Calculated properties

Q: What does r2SCAN meta-GGA give for Mn4CoRu3 (space group P4/mmm)?
A: The mean interband ε2 from 800 to 2500 nm is 49.

Q: What does r2SCAN meta-GGA give for MnCoAl2 (space group P4/mmm)?
A: The mean interband ε2 from 800 to 2500 nm is 14.

Task: estimate the r2SCAN meta-GGA result for Ti3Ga2Al (space group C2/c).
Answer: mean interband ε2 from 800 to 2500 nm 35

Q: What does r2SCAN meta-GGA give for Ta2NbRu3 (space group Pmma)?
A: The mean interband ε2 from 800 to 2500 nm is 41.

Q: What does r2SCAN meta-GGA give for La10Ge4N3 (space group I4/mmm)?
A: The mean interband ε2 from 800 to 2500 nm is 19.

Q: What does r2SCAN+rVV10 give for ZnGaSb2 (space group I-42d)?
A: The mean interband ε2 from 800 to 2500 nm is 9.4.

Q: What does r2SCAN meta-GGA give for SrHfRh2 (space group P4/mmm)?
A: The mean interband ε2 from 800 to 2500 nm is 36.

Task: estimate the r2SCAN meta-GGA result for Ti2Pt3Si4 (space group Cmce).
Answer: mean interband ε2 from 800 to 2500 nm 30

Task: estimate the r2SCAN meta-GGA result for Ru2GaP (space group P4/mmm).
Answer: mean interband ε2 from 800 to 2500 nm 9.9

Task: estimate the r2SCAN meta-GGA result for Pd3Pt2Zn3 (space group Immm).
Answer: mean interband ε2 from 800 to 2500 nm 35

Task: estimate the r2SCAN meta-GGA result for Ba5Ga5Si (space group P-6m2).
Answer: mean interband ε2 from 800 to 2500 nm 20

Task: estimate the r2SCAN meta-GGA result for Fe2Pd3Pt (space group Cmmm).
Answer: mean interband ε2 from 800 to 2500 nm 44

Task: estimate the r2SCAN meta-GGA result for Sc3RuC4 (space group C2/m).
Answer: mean interband ε2 from 800 to 2500 nm 15

Q: What does r2SCAN meta-GGA give for Sr3Ca4Sn3N2 (space group Cmmm)?
A: The mean interband ε2 from 800 to 2500 nm is 7.8.

Q: What does r2SCAN meta-GGA give for CaYZnAl (space group P4mm)?
A: The mean interband ε2 from 800 to 2500 nm is 27.

Task: estimate the r2SCAN meta-GGA result for NbPd8Zn2 (space group C2/m).
Answer: mean interband ε2 from 800 to 2500 nm 47

Task: estimate the r2SCAN meta-GGA result for Mo2NiB2 (space group P4/mbm).
Answer: mean interband ε2 from 800 to 2500 nm 41

Q: What does r2SCAN meta-GGA give for Yb2IrGe2 (space group C2/m)?
A: The mean interband ε2 from 800 to 2500 nm is 28.

Q: What does r2SCAN meta-GGA give for CuAu6Ga (space group I4/mmm)?
A: The mean interband ε2 from 800 to 2500 nm is 32.

Task: estimate the r2SCAN+rVV10 result for SnBiAs (space group C2/m).
Answer: mean interband ε2 from 800 to 2500 nm 28

Task: estimate the r2SCAN meta-GGA result for Ni3PdZn4 (space group R-3m).
Answer: mean interband ε2 from 800 to 2500 nm 20

Task: estimate the r2SCAN meta-GGA result for Ti2GaC (space group R-3m).
Answer: mean interband ε2 from 800 to 2500 nm 25

Q: What does r2SCAN+rVV10 give for LaSbTe (space group I4/mmm)?
A: The mean interband ε2 from 800 to 2500 nm is 7.7.

Task: estimate the r2SCAN meta-GGA result for Ag4Au3Sn2 (space group C2/m).
Answer: mean interband ε2 from 800 to 2500 nm 49